crystal, system, functional, remark, result
isolated neutral Kr–Nb diatomic system, "lowest electronic state found, head-on collision, vs. center-of-mass energy", scalar-relativistic r2SCAN, not checked against measurements, distance of closest approach (at 1 eV) 2.272 Å; distance of closest approach (at 3 eV) 2.049 Å; distance of closest approach (at 10 eV) 1.766 Å; distance of closest approach (at 30 eV) 1.482 Å; distance of closest approach (at 100 eV) 1.169 Å; distance of closest approach (at 300 eV) 0.897 Å
isolated neutral Sr–Ru diatomic system, "lowest electronic state found, head-on collision, vs. center-of-mass energy", scalar-relativistic ωB97M-V, not checked against measurements, distance of closest approach (at 1000 eV) 0.660 Å; distance of closest approach (at 3000 eV) 0.4697 Å